Simulation summary

[r2SCAN] LiScSe2 in R-3m (remark: without LO-TO splitting): highest optical phonon frequency at Γ = 318 1/cm
[HSE06] Zn2SiO5 in Imm2, inner-shell 2p3/2 electrons of Zn atoms: binding energy E_B (E_VBM = 0) = 1017.26 eV
[HSE06] Y2Cl3 in C2/m: electronic part of the relative permittivity (ε_el) = 6.33, refractive index n = 2.52, birefringence magnitude = 0.615, reflectance R (hν < E_g) = 0.186, electronic polarizability α_e = 19.5 Å³ per formula unit
[r2SCAN + spin-orbit coupling] β-cadmium uranate, hole transport (remark: The holes are so heavy that they may hop rather than move in bands, which the calculation assumes): thermopower at 900 K for a doping level of 1e+18 cm⁻³ = 845 uV/K, thermopower at 900 K for a doping level of 1e+19 cm⁻³ = 647 uV/K, thermopower at 900 K for a doping level of 1e+20 cm⁻³ = 448 uV/K, thermopower at 900 K for a doping level of 1e+21 cm⁻³ = 249 uV/K